{"compound": "Nb₄W₃C₃N₄", "space_group": "P3m1", "system": "Zr_W (site 3 of 3), 16.7% Zr substitution", "method": "HSE06", "average DOS within approximately ±0.4 eV of the Fermi level [states/eV per atom]": 0.194}